DFT results

Task: estimate the PBEsol result for the (11-20) surface of Co4PdNi (P-6m2) (6.3 Å film).
Answer: DOS within ~0.2 eV of E_F 1.129 states/eV per atom, DOS spin polarization near E_F -72.62 % and highest spin moment of any atom 1.963 μ_B

Q: What does HSE06 give for the (100) Mg3PdCu surface (Cmcm) (8.9 Å film)?
A: The DOS within ~0.2 eV of E_F is 0.350 states/eV per atom.